DFT results

RbAuO2 (Cmcm); hybrid DFT (HSE06); calculated min. direct gap 3.85 eV; mass per unit volume 5.90 g/cc; energy relative to competing phases -113 meV atom⁻¹ [observed: density 6.2 g/cm³ (KCuO2 type, X-ray diffraction)]